Simulation summary

Within r2SCAN on PBEsol geometries, Hf2Si in amorphous form (prepared by the melt-quenching technique) (remark: not fully relaxed; a learned potential made the glass) is found to have a density of states at the Fermi level of 0.66 states/(eV atom) and an energy above the I4/mcm crystal of 0.337 eV/atom.
Ca/Hf co-substituted GaN in the layered hexagonal phase, kept flat, with cation-site fractions of 25% and 25%, respectively (fully relaxed Ga24Ca12Hf12N48 supercell, one special quasi-random structure) was studied in LDA (remark: not checked against measurements), where its lattice constant a equals 3.572 Å and its lattice constant c equals 4.600 Å.
The reaction I* + H* → HI(g) (recombinative desorption) at two bonded surface atoms (Si-I and Si-H) on H-covered Si(110) surface, apart from the reacting sites (1.25 nm² slab cell) was studied in transition-state theory on RPBE//r2SCAN+rVV10 (remark: r2SCAN+rVV10 missed its lab check on barriers; the products lie above the transition state), where its log10 of the rate constant of crossing the barrier in s⁻¹ (400 °C) equals -4.6, its log10 of the rate constant of crossing the barrier in s⁻¹ (600 °C) equals -0.2, its log10 of the rate constant of crossing the barrier in s⁻¹ (800 °C) equals 2.5 and its log10 of the rate constant of crossing the barrier in s⁻¹ (1000 °C) equals 4.4.
CH3N(C)CH2CH(CH2)O_ads on nickel (111) was studied in optB88-vdW//rev-vdW-DF2 (remark: the same calculation in rev-vdW-DF2 missed its lab check), where its formation energy (against CH4(g), NH3(g), H2O(g) and H2(g)) equals 4.92 eV.
Within optB88-vdW//r2SCAN+rVV10, the reaction C2H5O* + H2O → EtOH + OH* at a full inhibitor layer of ethanol (bound by EtOH + OH* → C2H5O* + H2O; 3.4 per nm²) on amorphous SiO2 with 4.1 OH per nm² (1.45 nm² cell) (remark: r2SCAN+rVV10 missed its lab check on layers' densities and losses; one patch of a glass that a learned potential made; the slab has a lower form) is found to have a reaction energy (from the separated reactants to the adsorbed products) of -0.49 eV, a reaction energy (from the separated reactants to the separated products) of 0.23 eV and a desorption energy of the gaseous product of 0.72 eV.
Within r2SCAN+rVV10, the ligand transfer F* + In(CH3)3 → CH3* + InF(CH3)2, which hands CH3 to a top Hf atom (originally bonded to 5 F and 1 O) on F-covered amorphous HfO2 (6.7 F atoms/nm²) (lateral cell area of 1.19 nm²) (remark: one patch of a glass that a learned potential made; the ligand ends on another atom; the surface is metastable, as it has a lower form) is found to have a C-Hf distance in the product between the atoms that were meant to bond of 3.51 Å.
an adatom of Ti on free-standing monolayer h-BN was studied in HSE (remark: not checked against measurements), where its formation energy when neutral (from hcp Ti) equals 3.74 eV.
Se adsorbed on free-standing monolayer 1T-ZrSe2 was studied in rev-vdW-DF2 (remark: depends on the cell's size; not checked against measurements), where its binding energy of the free neutral atom to the sheet (positive if bound) equals 2.18 eV.
Within LAK on r2SCAN geometries, a Ga atom (neighbours O at 1.79, 1.82 and 1.83 Å; nearest metal Ga at 2.87 Å; 2.15 Å from the defect) at an O vacancy holding one H (charge 0; as H on metal; the missing O was bonded to 2 Ga and 1 Zn; nearest metals Zn at 1.6 Å, Ga at 1.9 Å, Ga at 2.2 Å, Zn at 3.3 Å and Zn at 3.6 Å) in non-crystalline Ga-Zn oxide of metal composition Ga:Zn = 2:1 (remark: not checked against measurements; a learned potential made the glass; the isotropic part lacks core polarization; this form is never the stable one in HSE06) is found to have an isotropic ⁶⁹Ga hyperfine coupling of 326 MHz, a principal ⁶⁹Ga hyperfine value (smallest in size) of 275 MHz, a principal ⁶⁹Ga hyperfine value (middle in size) of 280 MHz and a principal ⁶⁹Ga hyperfine value (largest in size) of 424 MHz.
Within PBE0-D3(BJ)//ωB97X-D3(BJ), the gas-phase dissociative electron attachment e⁻ + triaz → (CH3)2CHNN + NiPr⁻ (parent molecule: the neutral radical of the 1,3-diisopropyltriazenido ligand) (remark: not checked against measurements) is found to have a thermochemical threshold energy at 0 K of 1.62 eV.
A Zn atom (bonded to 4 O at 1.92 to 1.98 Å) in amorphous multicomponent oxide with In, Ga and Zn cations in a mole ratio of 2:2:1 (quenched structure 1, no defects) was studied in HSE06 on r2SCAN geometries (remark: such values missed their lab check; a learned potential made the glass), where its quadrupole coupling C_Q of ⁶⁷Zn equals 13.9 MHz.
Within TASK on r2SCAN geometries, 3C-SiC (F-43m) with As on 1.56% of the C sites (7.6×10²⁰ cm⁻³) (periodic array of neutral dopants, at the undoped r2SCAN lattice, no spin-orbit coupling) (remark: the same calculation in HSE06 missed its lab check; the Fermi level is uncertain) is found to have a Fermi level above the valence band edge of 2.298 eV.
CHCHCHCHC* -> CHCHCHCH* + C* at the Si-terminated tetragonal MoSi2 (112) surface was studied in r2SCAN+rVV10//rev-vdW-DF2 (remark: not checked against measurements; the surface itself rearranges), where its reaction energy (each species adsorbed separately) equals 1.43 eV.
H at the Σ5 (210)[001] symmetric tilt grain boundary of Rh (fcc) (interstitially segregated, 3.1 solute atoms per square nanometre) was studied in PBEsol + Landauer transport (remark: the same calculation in r2SCAN missed its lab check on pure metals' clean boundaries; may not be converged), where its specific resistance added to the clean boundary's equals 0 fΩ m², its specific resistance equals 0.317 fΩ m², its mean electron reflection probability equals 42.6 % and its Landauer conductance per area equals 1.344 ×10¹⁵ S/m².
Within rev-vdW-DF2, the reaction Ni(CH2CHCH2)Cp(g) + 1/2 Si2H6(g) → NiSi(s) + 8/5 CpH(g) + 17/10 H2(g) (remark: this method missed its lab check, putting depositions too far uphill) is found to have an electronic reaction energy of -1.47 eV, a reaction free energy with each gas at 1 bar (200 °C) of -2.55 eV, a reaction free energy with each gas at 1 bar (300 °C) of -2.75 eV and a reaction free energy with each gas at 1 bar (400 °C) of -2.94 eV.
Within r2SCAN-D4//ωB97X-D3(BJ), the polar dissociation of an isolated RuF2(NH2) molecule to RuF2⁻ and NH2⁺ by electron impact (remark: not checked against measurements; a ground state's spin is unsure) is found to have a thermochemical threshold energy at 0 K of 11.36 eV.